DFT results

GaCoF6 [R-3], +1.5% uniaxial strain along [0001]; LDA+U (remark: doubtful: the run may have ended in a false, metastable or unconverged electronic or spin state); density of states within about 0.2 eV of the Fermi level: 0.629 states/eV per atom
Bi5SiS4 [I4/m]; DFT-PBEsol; density of states within about 0.2 eV of the Fermi level: 0.583 states/eV per atom
Ni3AlZn2Ga [C2/m]; mBEEF; density of states within about 0.2 eV of the Fermi level: 0.496 states/eV per atom
USi2 (uranium disilicide) [Cmmm]; DFT-PBEsol; density of states within about 0.2 eV of the Fermi level: 0.928 states/eV per atom
Ba2LaIrO6 [C2/m], -1% biaxial strain in the (001) plane; DFT-r2SCAN; density of states within about 0.2 eV of the Fermi level: 0.348 states/eV per atom; spin polarisation near the Fermi level: -100 %; largest spin moment on one atom: 1.198 μB; energy relative to the unstrained cell: 1.586 meV/atom; mean in-plane stress, positive in tension: -1.482 GPa
Pd3Si4 [R-3m]; DFT (LDA); density of states within about 0.2 eV of the Fermi level: 0.346 states/eV per atom
Ru2Cu3 [R-3m]; DFT-r2SCAN; density of states within about 0.2 eV of the Fermi level: 0.757 states/eV per atom; shear modulus (Hill average): 88.12 GPa; Young's modulus (Hill average): 231.5 GPa; elastic constant C11: 376.7 GPa; elastic constant C12: 160.2 GPa; elastic constant C13: 115.8 GPa
Ta5Al [Cmmm]; r2SCAN-L; density of states within about 0.2 eV of the Fermi level: 0.992 states/eV per atom
ZrTi2PtSi4 [Pm]; AM05; density of states within about 0.2 eV of the Fermi level: 0.502 states/eV per atom
InGe2Te3 [Immm], -1.5% biaxial strain in the (001) plane; DFT-HSE06; density of states within about 0.2 eV of the Fermi level: 0.256 states/eV per atom
Ir3Rh2 [I4/mmm]; DFT (LDA); density of states within about 0.2 eV of the Fermi level: 1.092 states/eV per atom
La3IrNi2Pb3 [P-62m]; DFT-HSE06; density of states within about 0.2 eV of the Fermi level: 0.313 states/eV per atom
ZrCoGa5 [P4/mmm], on the lattice of LuCoGa5; DFT-HSE06; density of states within about 0.2 eV of the Fermi level: 0.281 states/eV per atom
CoRuAs2 [P2_1/m]; DFT-PBEsol; density of states within about 0.2 eV of the Fermi level: 0.405 states/eV per atom
NiMo2Si2 [C2/m], +2% uniaxial strain along [001], other dimensions held; DFT-r2SCAN; density of states within about 0.2 eV of the Fermi level: 0.452 states/eV per atom; energy relative to the unstrained cell: 5.810 meV/atom; uniaxial stress, positive in tension: 7.120 GPa
Hf4AlC2Se [P-6m2]; optB86b-vdW; density of states within about 0.2 eV of the Fermi level: 0.197 states/eV per atom